First-principles data

| crystal | system | theory | remark | 1σ width of the Ga 2p core-level shift (CLS) distribution for the 5 sites where that species is Ga [eV] | 1σ width of the Zn 2p core-level shift (CLS) distribution for the 16 sites where that species is Zn [eV] |
|---|---|---|---|---|---|
| amorphous In-Ga-Zn oxide (In:Ga:Zn = 1:1:4) | nearest metal to an H on metal at an O vacancy holding one H (charge -1; with two electrons trapped on metals) | LAK ΔSCF on r2SCAN geometries | not checked against measurements; a learned potential made the glass; most sites may ionize in a larger cell; some sites include a lasting rearrangement of the glass; most sites are probably less stable than at charge +1 | 0.22 | 0.28 |